{"formula": "CrHPO3·2H2O", "sg": "P212121", "xc": "r2SCAN+U", "bulk over shear modulus": 2.79, "longitudinal sound speed [km/s]": 5.44, "transverse sound speed [km/s]": 2.68, "mean sound speed [km/s]": 3.01, "Debye temperature [K]": 420, "minimum lattice thermal conductivity [W/(m K)]": 1.3}
{"formula": "LaAuAl4", "sg": "#63", "xc": "r²SCAN", "remark": "metallic, and in good metals electrons carry most of the heat", "bulk over shear modulus": 1.57, "longitudinal sound speed [km/s]": 5.10, "transverse sound speed [km/s]": 2.99, "mean sound speed [km/s]": 3.32, "Debye temperature [K]": 364, "minimum lattice thermal conductivity [W/(m K)]": 0.84}
{"formula": "ZrPt5Ga", "sg": "P4/mmm", "xc": "r²SCAN", "remark": "metallic, and in good metals electrons carry most of the heat", "bulk over shear modulus": 2.38, "longitudinal sound speed [km/s]": 4.48, "transverse sound speed [km/s]": 2.33, "mean sound speed [km/s]": 2.60, "Debye temperature [K]": 305, "minimum lattice thermal conductivity [W/(m K)]": 0.79}
{"formula": "Ba2Mg6Si3", "sg": "#189", "xc": "r²SCAN", "remark": "metallic, and in good metals electrons carry most of the heat", "bulk over shear modulus": 1.34, "longitudinal sound speed [km/s]": 5.42, "transverse sound speed [km/s]": 3.32, "mean sound speed [km/s]": 3.66, "Debye temperature [K]": 368, "minimum lattice thermal conductivity [W/(m K)]": 0.76}
{"formula": "ScPtGa", "sg": "Pnma", "xc": "r²SCAN", "remark": "metallic, and in good metals electrons carry most of the heat", "bulk over shear modulus": 3.58, "longitudinal sound speed [km/s]": 4.31, "transverse sound speed [km/s]": 1.95, "mean sound speed [km/s]": 2.19, "Debye temperature [K]": 253, "minimum lattice thermal conductivity [W/(m K)]": 0.68}
{"formula": "La6PTe3S2", "sg": "#12", "xc": "r2SCAN+rVV10", "remark": "metallic, and in good metals electrons carry most of the heat", "bulk over shear modulus": 1.84, "longitudinal sound speed [km/s]": 4.44, "transverse sound speed [km/s]": 2.49, "mean sound speed [km/s]": 2.77, "Debye temperature [K]": 267, "minimum lattice thermal conductivity [W/(m K)]": 0.55}
{"formula": "ordered TiFeCoGa0.5Al0.5", "sg": "#115", "xc": "r²SCAN", "bulk over shear modulus": 1.46, "longitudinal sound speed [km/s]": 7.39, "transverse sound speed [km/s]": 4.42, "mean sound speed [km/s]": 4.89, "Debye temperature [K]": 638, "minimum lattice thermal conductivity [W/(m K)]": 1.7}
{"formula": "CuPN2", "sg": "I-42d", "xc": "r²SCAN", "bulk over shear modulus": 2.05, "longitudinal sound speed [km/s]": 8.29, "transverse sound speed [km/s]": 4.50, "mean sound speed [km/s]": 5.03, "Debye temperature [K]": 705, "minimum lattice thermal conductivity [W/(m K)]": 2.1}